Computed values

Crystal & Space group & Theory & Remark & Formation energy from the elements [eV per atom] \\
\hline
yttrium disilicate & Fd$\bar{3}$m, cubic & revTPSS & doubtful: it includes the strain energy of another functional's geometry & -3.2 \\